A15 Nb3Pt (Pm-3n); DFT (r2SCAN); magnetic moment per atom 0.0 μ_B/atom
AgAl₅Te₈ (P4̄2m, no. 111); strained cells' levels (r2SCAN, without spin-orbit coupling); hole deformation potential 2.2 eV
NdMgHg (P-62m); DFT (r2SCAN); compression modulus 58 GPa
Co₃AlSi₅ (C2/c, no. 15); r2SCAN, for the best-conducting or the mean polarisation (remark: above a zero of ε1 at 2.12 eV that is too damped to count); energy of the first plasmon for the polarisation of highest conductivity or averaged over polarisations 21.30 eV
Ca₂RuH₆ (Fm3̄m, no. 225); Boltzmann equation in r2SCAN; off-diagonal fraction κOD/κL at 300 K (BTE, r2SCAN) 1.26 %; r2SCAN Boltzmann-transport lattice thermal conductivity anisotropy (highest/lowest direction) at 300 K 1.00; worst-direction phonon thermal conductivity kph at 300 K (Boltzmann transport, r2SCAN) 17.33 W/mK; mean fractional phonon linewidth ⟨Γ/ω⟩ at T = 300 K from r²SCAN 1.5 %; r2SCAN direction-averaged lattice thermal conductivity κL at 300 K 17.33 W/mK
rubidium zinc phosphate (RbZnPO₄) (P2₁, no. 4), (100) slab; DFT (r2SCAN); surface energy σ 0.5 J/m²
ZnIn2SnP4 (I-4), temperature: 600, bands: hse06, carriers: holes, doping: 19; phonons at Γ and the response to a field (r2SCAN); ε_static as supplied to AMSET 12.8; effective polar optical phonon energy ħω_po 41 meV
ZrRh (Cmcm, no. 63); DFT (r2SCAN); theoretical density 8.95 g/cm3; formation energy ΔEcp relative to the most competing phases 20 meV atom⁻¹; cohesive energy Ec 6.42 eV/atom; DOS(EF) 0.70 per eV per atom
lead(IV) oxide (PbO₂) (Pnma, no. 62); r2SCAN+rVV10; modulus of rigidity 44 GPa; elastic modulus (E) 118 GPa
gallium orthoarsenate (GaAsO₄) (P2/c, no. 13); DFT (r2SCAN); compression modulus 232 GPa
CuZn₂InSe₄ (I4̄2m, no. 121); strained cells' levels (r2SCAN, without spin-orbit coupling); hole deformation potential 1.7 eV
Ag2HgSnTe2Se2 (C2), carriers: electrons; hybrid DFT (HSE06); minimum vertical separation between the two lowest conduction bands near the CBM (HSE06, up to 5 eV) 2.02 eV